Simulation summary

In the lab, Hg6Cs2S7 (P42nm) shows a band gap of 1.63 eV (single crystal, direct, undoped). MS2 gives Hg6Cs2S7 (space group P42nm, No. 102) a calculated band-gap energy of 0.9 eV.